Crystal  Symmetry  Case  Functional  Remark  Result  experiment
rutile WO2  P42/mnm  (100) surface, 10.0 Å film  GGA-PBE  -  surface energy 1.5 J/m²  -
Ba₂TiPbO₆  Fm3̄m, No. 225  Y_Ba, 1 out of 6  GGA-PBE  -  calculated widest gap near the Fermi level 1.095 eV; calculated gap between filled and empty levels 0.000 eV  -
Mg₂Cd₄Se₃Te₃  P3m1, No. 156  Ga_Cd (site 2 of 4), 1 out of 12  GGA-PBEsol  -  lattice constant a 4.425 Å; lattice constant c 21.52 Å; mean distance from the doped site to its 4 nearest neighbours 2.626 Å; change in volume per atom -0.139 %  -
NbMoAs₄  C2/m, No. 12  -  PET-OMat-S (machine-learned potential)  -  volume 17 Å³ per atom  -
HgZnSSe  P3m1  -  PET-OMAD-S+D3(BJ) (machine-learned potential)  -  bulk modulus 65 GPa  -
zincblende GaAs  F4̄3m, No. 216  (110) surface, 18.4 Å thin film  GGA-PBE  -  electron affinity 4.2 eV  electron affinity = 4.07 eV (single crystal, (110) face, photoelectric threshold minus gap)
defect chalcopyrite ZnGa₂Te₄  -  neutral Vac_Ga (site 2 of 2), periodic cell with 35 atoms  vdW-DF-cx  -  net spin moment of the cell 1 μB; largest spin moment on one atom 0.395 μB  -
Sn₂CGe  R3m, No. 160  (112̄0) surface, 7.9 Å thin film  GGA-PBEsol  doubtful: it includes the strain energy of another functional's geometry  surface energy 0.7 J/m²  -
AgNiAu₂Sn₂  Cmcm, No. 63  -  WC  -  density of states within about 0.4 eV of the Fermi level 0.519 states/eV per atom  -
Cd6MgHg5S6Te6  P31m  -  r²SCAN  -  energy of mixing from CdHgSTe and CdMgSTe in the P3m1 structure 16.87 meV/atom  -
Al₅SbPAs₃  Cm, No. 8  -  PET-MAD-S 1.6 (machine-learned potential)  -  bulk modulus 65 GPa  -
MnFe2  P-3m1  -  PET-OMat-S (machine-learned potential)  -  bulk modulus 188 GPa  -
Si3C  P3m1  neutral C-on-Si antisite (site 3 of 9), 36-atom cell  GFN1-xTB (tight binding)  -  density of states within about 0.4 eV of the Fermi level 0.167 states/eV per atom  -
Sr2TiSnO6  P4/mmm  -  GGA-PBEsol  -  calculated band gap 2.7 eV  -
NbMoCN  R3m, No. 160  Sb_Mo, 1 out of 7  DFT-LDA  doubtful: it includes the strain energy of another functional's geometry  substitution energy 4.1 eV  -
Ru₂PtCoAl₂  P4mm, No. 99  (110) surface, 6.2 Å thin film  r²SCAN  -  density of states within about 0.2 eV of the Fermi level 0.610 states/eV per atom; spin polarisation near the Fermi level -0.59 %; largest spin moment on one atom 1.953 μB  -